Simulation summary

ZrMoN2 (C2/m, #12), +1.6% biaxial strain parallel to (001), zero out-of-plane strain by DFT (PBEsol) -> mean in-plane stress, positive in tension 8.398 GPa